Computed values

Within LAK on r²SCAN geometries, an O atom (bonded to 2 In and 1 Ga; 2.70 Å from the defect) at an O vacancy holding two H (charge 0; as two H on metals; the missing O was bonded to 2 Ga and 1 Zn; nearest metals Ga at 1.9 Å, Zn at 2.1 Å, Ga at 2.2 Å, In at 3.4 Å and Ga at 3.7 Å) in reduced-density amorphous InGaZnO4 (ρ = 5.24 g cm⁻³) (remark: such values missed their lab check; a learned potential made the glass) is found to have a C_Q (e²qQ/h) of ¹⁷O of 5.28 MHz.